Calculated properties

Calculations on ScNbMn2 (P4/mmm) with PET-OMat-S (machine-learned potential) yield a volume of 15 Å³ per atom.